First-principles data

Crystal; Symmetry; System; Theory; Remark; Result
NbPtCu4; F-43m, no. 216; Zn dopant on a Cu site (Zn_Cu), 1 in 16; DFT (r2SCAN); -; density of states within about 0.4 eV of the Fermi level 0.452 states/eV per atom
Mg2ZnO3(010) surface; Cmmm, no. 65; 19.1 Å film; MACE-MPA-0 (machine-learned potential); -; surface energy 0.64 J/m²
Zr6B2CS3(100) surface; C2/m, no. 12; 7.5 Å film; DFT (r2SCAN); -; work function 3.59 eV
SnBr2; P6_3/m, no. 176; neutral Br self-interstitial (Br_i), 36-atom cell, Sn-rich; SevenNet-0 (machine-learned potential); doubtful: it includes the strain energy of another functional's geometry; defect formation energy 1.69 eV
CrNiF6; R-3, no. 148; Cl dopant on a F site (Cl_F), 1 in 24; N12-SX; doubtful; calculated widest gap near the Fermi level 1.933 eV
YVGe; P4/nmm; (100) surface, 7.7 Å film; DFT (r2SCAN); doubtful; net moment 0.04 μB per atom
Zr6VNiO2; Amm2, no. 38; -; EV93; -; "density of states within about 0.4 eV of the Fermi level 0.769 states/eV per atom; spin polarisation near the Fermi level -11.91 %; largest spin moment on one atom 1.228 μB"
W3Ru3Pt2; Pmmm, no. 47; neutral Ru antisite on the W site (Ru_W) (next to 4 Pt, 4 Ru and 4 W), 32-atom cell; hybrid DFT (HSE06); -; density of states within about 0.4 eV of the Fermi level 0.412 states/eV per atom
Zr2CoGe(100) surface; P2_1/m, no. 11; 10.1 Å film; DFT-PBEsol; -; surface energy 1.58 J/m²
Sc2MoSi2; P4/mbm, no. 127; Lu dopant on a Sc site (Lu_Sc), 1 in 12; hybrid DFT (HSE06); -; substitution energy 0.35 eV
Zr4CoNiPt2; Pm, no. 6; -; MACE-MPA-0 (machine-learned potential); -; volume 18.1 Å³ per atom
AgCu5; P4/mmm, no. 123; -; DFT-PBEsol; -; density of states within about 0.4 eV of the Fermi level 0.294 states/eV per atom
SrMgPt2Zn; I-4m2, no. 119; -; DFT-PBEsol; -; calculated band gap 0.00 eV
Ti2VMo5N4; Pmm2, no. 25; neutral Ti monovacancy (v_Ti) (site 1 of 2), 24-atom cell, from the pure elements; PET-MAD-S 1.6 (machine-learned potential); -; defect formation energy 3.85 eV
Mg2IrZn2(110) surface; C2/c, no. 15; 8.5 Å film; DFT (r2SCAN); -; surface energy 1.05 J/m²
Cs2KIrO6; Fm-3m; S substituting for O, 1 in 24; DFT (r2SCAN); -; substitution energy 2.28 eV